First-principles data

* In2TeO6(11-21) surface in P321, #150: r2SCAN+rVV10 (remark: may be polar) surface formation energy 1.50 J m⁻²
* InCd2AgSe4(1 0 1) surface in I-42m, #121: r²SCAN surface formation energy 0.39 J m⁻²
* PtTm2(1 1 2) surface in Pnma, #62: r²SCAN surface formation energy 1.30 J m⁻²
* BiSbO4 in Pnna, (111) surface: r²SCAN surface formation energy 1.00 J m⁻²
* Sn7Ca3Sr6Se16(1 0 0) surface in Pm-3n, #223: r2SCAN+rVV10 surface formation energy 0.43 J m⁻²
* Cs2Au in P63/mmc, (10-15) surface: r2SCAN+rVV10 surface formation energy 0.11 J m⁻²
* KSc4O2N3 in R-3m, (0001) surface: r2SCAN+rVV10 (remark: may be polar) surface formation energy 2.22 J m⁻²
* TaAgO3(1 1 0) surface in C2/m, #12: r²SCAN surface formation energy 0.78 J m⁻²